DFT results

| compound | theory | remark | static relative permittivity of the film normal to the interface |
|---|---|---|---|
| monoclinic HfZrO$_4$(102) grown on Ag(111) | r2SCAN+rVV10 | this method missed its lab check | 21.2 |
| SrHfO$_3$(001) grown on NiAl(110) | r2SCAN+rVV10 | this method missed its lab check | 26.4 |
| I41/amd ZrSiO4(110) on Pm-3m RuAl(100) | r2SCAN+rVV10 | this method missed its lab check | 12.4 |
| ferroelectric orthorhombic HfO$_2$(100) grown on tetragonal MoO$_2$(001) | r2SCAN+rVV10 | this method missed its lab check | 18.5 |